DFT results

## Si(100)-(2×1) surface with all dimers doubly occupied by Cl (one per dimer atom), recoil ejection of SiCl from the surface, whole SiCl group kicked along the outward surface normal, 3 Si–Si bonds to the surface, group's Si atom 1.94 Å below the topmost atom, 1.18 nm² cell, 0 K
PBEsol on r2SCAN geometries results
remark: the same calculation in r2SCAN missed its lab check on differences between elements' cohesive energies
frozen-atom removal energy (to take neutral SiCl far away with every atom frozen): 6.16 eV